{"compound": "bare (110)-oriented GaSb surface", "system": "recoil ejection of Ga from the surface, Ga sitting 0.77 Å below the top atom, 3-fold coordinated to substrate Sb, one run after a 5.505 eV kick straight out along the normal, lateral cell area 1.58 nm², 0 K", "method": "r2SCAN molecular dynamics", "kinetic energy of the Ga along the normal (at 14.65 fs) [eV]": 4.89, "kinetic energy of the Ga along the normal (at 27.32 fs) [eV]": 4.02, "kinetic energy of the Ga along the normal (at 44.29 fs) [eV]": 3.23, "kinetic energy of the Ga along the normal (at 62.57 fs) [eV]": 2.94, "kinetic energy of the Ga along the normal (at 78.45 fs) [eV]": 2.67, "kinetic energy of the Ga along the normal (at 98.88 fs) [eV]": 2.21}